Simulation summary

When ordered Hg0.25Mg0.75Se0.5Te0.5 (space group R3m, No. 160) is calculated with MACE-MPA-0 (machine-learned potential), the formation enthalpy is -0.84 eV per atom.
We ran DFT-PBEsol on ScCu2Zn (space group P4/mmm) and found that its formation enthalpy is -0.18 eV per atom.
We ran DFT-r2SCAN on In2B4AsPSb4 (space group Cm, No. 8) and found that its formation enthalpy is 0.21 eV per atom.
We ran DFT (LDA) on C7H3F2As (space group P2_1/m, No. 11) (remark: doubtful: it includes the strain energy of another functional's geometry) and found that its formation enthalpy is -0.08 eV per atom.
We ran TM on CrPt (space group Pmma) (remark: not the ground state; doubtful) and found that its formation enthalpy is -0.15 eV per atom.
We ran DFT-r2SCAN on Cs2CdPbO4 (space group P-1, No. 2) and found that its formation enthalpy is -1.27 eV per atom.
We ran DFT-PBEsol on NbPt5Cu2 (space group I4/mmm, No. 139) and found that its formation enthalpy is -0.43 eV per atom.
When Sr2CaRhS6 (space group P2_1/c, No. 14) is calculated with DFT-r2SCAN, the formation enthalpy is -1.46 eV per atom.
When Fe4Pt3 (space group I4/mmm) is calculated with DFT-PBEsol, the formation enthalpy is -0.14 eV per atom.
We ran vdW-DF2 on BaSrSnO4 (space group Cmcm, No. 63) (remark: doubtful: it includes the strain energy of another functional's geometry) and found that its formation enthalpy is -2.64 eV per atom.
When Mg2CdSnSe4 (space group C2, No. 5) is calculated with SevenNet-l3i5 (machine-learned potential), the formation enthalpy is -0.79 eV per atom.
We ran DFT-PBEsol on ordered ZnSiP0.5SbAs0.5 (space group P1, No. 1) (P1 ordered phase, 50% dissimilar pairs) and found that its formation enthalpy is -0.04 eV per atom.